Computed values

[r2SCAN meta-GGA] MgCd3Zn2O6 (Pm), Cu substituting for Zn (site 1 of 2), 1 in 4: computed widest gap near the Fermi level = 0.317 eV, computed gap between filled and empty levels = 0.317 eV
[MGGAC] CuBC₄N₄ (P4̄3m, cubic): computed widest gap near the Fermi level = 3.506 eV, computed gap between filled and empty levels = 3.506 eV
[r2SCAN0] Al₅GaN₅P (R3, rhombohedral), As substitutional on N (site 2 of 3), substituted fraction x = 1/10: computed widest gap near the Fermi level = 3.075 eV, computed gap between filled and empty levels = 3.075 eV
[HSE06 hybrid DFT] Al₂TeSe₄ (I4/m, tetragonal), P substitutional on Se, substituted fraction x = 1/16: computed widest gap near the Fermi level = 1.481 eV, computed gap between filled and empty levels = 0.148 eV, net spin moment of the cell = 1 μB, largest spin moment on one atom = 0.464 μB
[HISS] ordered Si₀.₅Ge₀.₃Sn₀.₂ (Imm2, orthorhombic): computed widest gap near the Fermi level = 0.768 eV, computed gap between filled and empty levels = 0.768 eV
[DD-RSH-CAM] Al₄GaP₂As₃ (R3m, rhombohedral), neutral P on the As site (site 2 of 3), supercell size: 70 atoms: computed widest gap near the Fermi level = 2.286 eV, computed gap between filled and empty levels = 2.286 eV
[r2SCANh] MgCa₃O₄ (P4/mmm, tetragonal), neutral vacancy on the O sublattice (next to 2 Ca and 4 Mg), supercell size: 32 atoms: computed widest gap near the Fermi level = 2.615 eV, computed gap between filled and empty levels = 1.694 eV
[optB88-vdW] ordered Ge₀.₁₂₅Si₀.₈₇₅ (P4̄m2, tetragonal), Sn substitutional on Ge, substituted fraction x = 1/4: computed widest gap near the Fermi level = 0.547 eV, computed gap between filled and empty levels = 0.547 eV
[HSE06 hybrid DFT] K3B6O10Br (R3m): computed widest gap near the Fermi level = 6.633 eV, computed gap between filled and empty levels = 6.633 eV
[HSE06 hybrid DFT] AlGa₃In₂As₆ (P2, monoclinic), neutral vacancy on the As sublattice (next to 2 Ga and 2 In), supercell size: 24 atoms: computed widest gap near the Fermi level = 0.876 eV, computed gap between filled and empty levels = 0.000 eV
[HSE06 hybrid DFT] Cd₃PbSe₃Te (Pmm2, orthorhombic): computed widest gap near the Fermi level = 1.994 eV, computed gap between filled and empty levels = 1.994 eV
[DD-r2SCANH+SOC] PdZnF4 (I-4): computed widest gap near the Fermi level = 6.644 eV, computed gap between filled and empty levels = 6.644 eV